Q: What does LDA give for rhombohedral VB$_{3}$ (space group R$\bar{3}$m, No. 166) (remark: doubtful: it includes the strain energy of another functional's geometry)?
A: The formation energy from the elements is -0.56 eV per atom.

Q: What does PBEsol give for Sr2AgO2I (space group R-3m)?
A: The formation energy from the elements is -1.96 eV per atom.

Q: What does HSEsol give for cubic CrTlCs$_{2}$F$_{6}$ (space group Fm$\bar{3}$m, No. 225)?
A: The magnetic moment per atom is 0.30 μ_B/atom.

Task: estimate the r²SCAN result for InGaMgO4 (space group R3m).
Answer: theoretical energy band gap 2.73 eV

Q: What does HISS give for rhombohedral ZnAu$_{2}$PdY$_{4}$ (space group R$\bar{3}$m, No. 166) (uniaxial strain ∥ [11$\bar{2}$0]: -1%)?
A: The theoretical energy band gap is 0.00 eV.

Task: estimate the PET-OMat-S (machine-learned potential) result for monoclinic Pd$_{2}$PtFe$_{2}$Mn (space group P2/m, No. 10) (remark: not the ground state; without LO-TO splitting).
Answer: highest phonon wavenumber at q = 0 (without LO–TO splitting) 234 1/cm

Q: What does OFR2 give for TaTiRu2 (space group Pmma) (+0.5% biaxial strain in the (010) plane)?
A: The theoretical energy band gap is 0.00 eV.

Task: estimate the rev-vdW-DF2 result for monoclinic Nb$_{2}$V$_{2}$S$_{5}$Se$_{3}$ (space group Pm, No. 6) (ferromagnetically ordered).
Answer: theoretical energy band gap 0.00 eV

Task: estimate the HSE06 result for tetragonal Cd$_{2}$OSe (space group I$\bar{4}$2d, No. 122) (under 8 GPa).
Answer: V/N 19.9 Å^3/atom

Task: estimate the EAM (force field) result for tetragonal MoTi$_{4}$ (space group I4/m, No. 87).
Answer: V/N 17.2 Å^3/atom

Q: What does BLYP give for rhombohedral TaHf$_{3}$C$_{2}$N$_{2}$ (space group R$\bar{3}$m, No. 166)?
A: The N(E) within ~0.2 eV of E$_{F}$ is 0.278 states/eV per atom.

Q: What does r²SCAN+D3(BJ) give for monoclinic C$_{13}$H$_{10}$N$_{4}$O$_{5}$ (space group C2, No. 5)?
A: The formation energy from the elements is -0.18 eV per atom.

Task: estimate the vdW-DF3-opt1 result for rock-salt gallium(II) telluride.
Answer: theoretical energy band gap 0.00 eV
Experimentally, GaTe (layered, C2/m) has a band gap of 1.8 eV (0 K).

Task: estimate the rev-vdW-DF2 result for monoclinic Bi$_{2}$Sc$_{2}$Sb$_{2}$Te$_{9}$ (space group Cm, No. 8) (under 2 GPa).
Answer: harmonic average of the effective mass of holes over crystal directions 0.181 m₀

Task: estimate the HSE06 result for Ag₂NiPbO₄ (space group #10) (lattice parameters set to Na₂NiPbO₄ values).
Answer: max. atomic spin moment m$_{s}$ 1.725 Bohr magnetons

Task: estimate the PBEsol result for orthorhombic PtIrW$_{2}$ (space group Pmmm, No. 47).
Answer: V/N 14.9 Å^3/atom

Task: estimate the r²SCAN result for rhombohedral CdBaS$_{2}$O$_{8}$ (space group R$\bar{3}$, No. 148).
Answer: density 4.522 g/cm^3, average distance from each atom to its closest neighbor 1.667 Å, length of lattice vector a 5.003 Å, c 22.45 Å and mean distance d$_{avg}$ of the 6 nearest atoms from the Cd site 2.305 Å

Q: What does HSE06 give for orthorhombic SnW$_{2}$Ta (space group Ama2, No. 40) (remark: doubtful: it includes the strain energy of another functional's geometry)?
A: The formation energy from the elements is 0.14 eV per atom.

Q: What does r²SCAN give for cubic In$_{4}$Mn$_{4}$WCr$_{3}$Mo$_{4}$ (space group P$\bar{4}$3m, No. 215) (remark: doubtful)?
A: The magnetic moment per atom is 1.29 μ_B/atom.

Q: What does PBEsol give for Ba₄Sr₆PdRh (space group Pmmm, orthorhombic)?
A: The formation energy from the elements is -0.14 eV per atom.

Q: What does PET-OMat-S (machine-learned potential) give for orthorhombic Y$_{3}$Ge$_{7}$ (space group Cmmm, No. 65)?
A: The formation energy from the elements is -0.55 eV per atom.

Task: estimate the PBEsol result for orthorhombic PtPd$_{7}$Co (space group Imm2, No. 44) (alternating spin-up and spin-down (001) planes).
Answer: magnetic moment per atom 0.00 μ_B/atom

Q: What does PET-OMat-S (machine-learned potential) give for TiFe3Tl2 (space group P4/mmm)?
A: The lowest ω$_{opt}$(Γ) (< 0 if imaginary) is 48.62 1/cm.

Q: What does r²SCAN+SOC give for tetragonal Sn$_{2}$NbTaY$_{2}$ (space group P$\bar{4}$m2, No. 115) (+1.5% shear deformation between [110] and [001])?
A: The N(E) within ~0.2 eV of E$_{F}$ is 0.965 states/eV per atom, the E$_{strained}$ − E$_{unstrained}$ is 0.850 meV/atom and the shearing stress is 0.765 GPa.

Task: estimate the PET-OMAD-S (machine-learned potential) result for hexagonal AgCu$_{2}$ (space group P6$_{3}$/mmc, No. 194).
Answer: lowest ω$_{opt}$(Γ) (< 0 if imaginary) -88.11 1/cm

Task: estimate the r²SCAN result for trigonal PbFeTeO$_{6}$ (space group P$\bar{3}$1m, No. 162).
Answer: density 5.983 g/cm^3, average distance from each atom to its closest neighbor 1.958 Å, length of lattice vector a 5.127 Å and c 11.86 Å

Q: What does r²SCAN give for tetragonal BiBaSe$_{2}$F (space group P4/nmm, No. 129) (uniaxial strain ∥ [110]: +0.5%)?
A: The electron effective mass is 0.16 m₀.

Q: What does r²SCAN give for tetragonal RuMn$_{7}$ (space group I4/mmm, No. 139)?
A: The N(E) within ~0.2 eV of E$_{F}$ is 0.919 states/eV per atom, the spin polarisation near the Fermi level is -17.02 % and the max. atomic spin moment m$_{s}$ is 3.102 Bohr magnetons.

Q: What does DD-r²SCANH give for orthorhombic MoCa$_{2}$SrN$_{4}$ (space group Pmn2$_{1}$, No. 31) (under 2 GPa)?
A: The theoretical energy band gap is 4.30 eV.

Q: What does PET-OMAD-S (machine-learned potential) give for cubic Ni$_{4}$PtHf (space group F$\bar{4}$3m, No. 216) (+3.38% shear deformation between [001] and [110])?
A: The E$_{strained}$ − E$_{unstrained}$ is 4.552 meV/atom and the shearing stress is 3.522 GPa.

Task: estimate the HSE06 result for MgNi4Ga3 (space group R-3m) (at 8 GPa).
Answer: N(E) within ~0.2 eV of E$_{F}$ 0.270 states/eV per atom

Task: estimate the PBEsol+DMFT result for trigonal Sn$_{2}$VTiS$_{8}$ (space group P$\bar{3}$m1, No. 164).
Answer: largest local d moment surviving at long times in the paramagnet 1.011 Bohr magnetons, largest instantaneous d-electron local moment 1.934 Bohr magnetons and mass enhancement factor 1.927